Computed values

crystal; space group; case; method; theoretical VBM–CBM gap [eV]
BaPb(BO3)2; R-3, #148; -; HSE06 hybrid DFT; 3.6
SrZrO3; Pnma, #62; ISPIN = 1; r2SCAN meta-GGA; 4.3